Computed values

HISS predicts that a Ge dangling bond (backed by three Ge) near the interface of GeO2 on Ge(001) (0.9 Å into the Ge from interface 1, total charge 0, reaction: Ge• + HF → Ge-F + H) (remark: one path at one site in one model; a route with other bond changes is lower; more than one step, with one saddle converged; not checked against measurements) has an ETS − E(DB⁰) − E(HF, gas) of 1.66 eV.